V4Pd5Pt3 (space group C2) by DFT (PBEsol) => V/N 14.0 A^3/atom
Ni4Au2CuAgPb8 (space group C2/m) by hybrid DFT (HSE06) => theoretical band gap 0.00 eV
Y6Co4AgAu (space group I4/mmm) by PBEsol+SOC => theoretical band gap 0.00 eV
InGa4As3P2 (space group R3m) by hybrid DFT (HSE06) => theoretical band gap 1.04 eV
NaLi2MoO4 (space group I-42m) by hybrid DFT (HSE06) => theoretical band gap 1.99 eV
Sr2Se3 (space group P-1) by DFT (LDA) => Voigt–Reuss–Hill shear modulus 17.86 GPa, E_VRH 47.42 GPa, Poisson's ratio νH in the Hill approximation 0.328, isotropic aggregate VP 3.772 km/s, vt (polycrystal) 1.910 km/s
Tl2IrBr5 (space group P4/mmm) by MACE-MPA-0 (machine-learned potential) => lowest zone-center optical phonon frequency (negative if imaginary) -53.50 1/cm
MgHg3S3Te (space group P3m1) by DFT (LDA) (remark: doubtful: it includes the strain energy of another functional's geometry) => formation enthalpy -0.53 eV atom⁻¹